Computed values

zinc-blende InP (space group F4̄3m, no. 216), B substituting for P by DD-RSH-CAM => nearest-neighbour B–In distance, charge state 0 2.27 angstrom, B off-site displacement, q = 0 0.09 angstrom, nearest-neighbour B–In distance, charge state -1 2.26 angstrom, B off-site displacement, q = -1 0.03 angstrom, nearest-neighbour B–In distance, charge state -2 2.24 angstrom, B off-site displacement, q = -2 0.03 angstrom